First-principles data

Calculations on a Zn atom (bonded to 6 O at 2.05 to 2.25 Å) in indium zinc oxide (amorphous, 1 In per 1 Zn) (melt-quench model no. 6, without defects) with LAK on r2SCAN geometries (remark: such values missed their lab check; a learned potential made the glass) yield a QCC C_Q for Zn-67 of -7.6 MHz. With r2SCAN+rVV10, we obtain for the reaction Ta-N-H* + TiCl4 → Ta-N-TiCl3* + HCl (next cycle's ligand exchange; following N-H* + TaCl5 → N-TaCl4* + HCl and then N-TaCl4* + NH3 → N-TaCl3(NH2)* + HCl and then N-TaCl3(NH2)* + NH3 → N-TaCl2(NH2)2* + HCl and then N-TaCl2(NH2)2* + NH3 → N-TaCl(NH2)3* + HCl and then N-TaCl(NH2)3* + NH3 → N-Ta(NH2)4* + HCl; the grafted Ta is bonded to one NH of the surface) on β-Si3N4(0001) with 6.0 NH2 and 6.0 NH per nm² (1.50 nm² cell) an E_HOMO (slab, vs. vacuum, before reaction) of -4.36 eV, a vacuum-referenced LUMO level of the slab prior to the reaction of -0.98 eV, a vacuum-referenced highest occupied level of the reacted slab once any volatile product has desorbed of -5.10 eV and an E_LUMO − E_vac of the slab after reaction, with any gaseous byproduct removed of -3.62 eV.